Formula  System  Method  Remark  Energy of the +2/+1 transition level relative to the valence-band edge of Al₀.₂₅Ga₀.₇₅N [eV]
nitrogen dangling bond with two Si neighbours and one Ga neighbour plus an added F atom, near the interface of Si₃N₄ grown on the polar faces of Al₀.₂₅Ga₀.₇₅N  d = 1.1 Å into a-Si₃N₄ from the metal-polar (0001) Al₀.₂₅Ga₀.₇₅N interface (#1)  TASK  one site in one model; one charge is only metastable; the glass itself may hold the carrier; a lower structure may be missing; the passivant also bonds to other atoms; the carrier is trapped on other atoms nearby; the same calculation in HSE06 missed its lab check  -0.19